r2SCAN+rVV10 predicts that a B atom (bonded to 3 Cl, and to O of the surface) of intact adsorbed BCl3 on HfO2 (amorphous, 6.7 surface F per nm²) (adsorbed at an areal density of 0.84/nm²) (remark: one small patch, and a learned potential made the glass; the surface is metastable, as it has a lower form) has a shortest B-Cl bond distance of 1.79 Å, a longest B–Cl bond length of 1.97 Å, a bond length between adsorbate B and surface O of 1.45 Å and a height along the surface normal, measured from the adsorbate-free slab's topmost heavy atom of -1.5 Å.
r2SCAN+rVV10 predicts that a B atom (bonded to 3 Cl, and to N of the surface) of intact adsorbed BCl3 on TiN(111) with a full NH adlayer extending the nitrogen sublattice (adsorbed at an areal density of 1.08/nm²) (remark: an idealized termination) has a shortest B-Cl bond distance of 1.88 Å, a longest B–Cl bond length of 1.92 Å, a bond length between adsorbate B and surface N of 1.54 Å and a height along the surface normal, measured from the adsorbate-free slab's topmost heavy atom of 1.9 Å.